Computed values

lithium nickel oxide (P21/c) was studied in r2SCAN+U, where its mass that the first step gives off as O2 equals 8.2 %.